Calculated properties

At the rev-vdW-DF2 level, NH₂NH/Rh(211) with 1.7 acac nm⁻² preadsorbed (1.78 nm² cell, acac: acetylacetonate) shows a nearest-neighbour N_ads–Rh_surf distance of 2.09 Å, a d(N–H) in the adsorbate of 1.03 Å and a N-N bond length of the adsorbed species of 1.45 Å.